Computed values

According to DFT-PBE, ordered Ta0.5Nb0.5Co3 (P4/mmm) (shear strain of +3.6% between the [110] and [001] directions) has a DOS within ~0.2 eV of EF of 1.020 states/eV per atom, a strain energy of 8.059 meV per atom and a shearing stress of 5.974 GPa.
At the DFT-r2SCAN level, LaGa2 (Imma) shows a DOS within ~0.2 eV of EF of 0.572 states/eV per atom.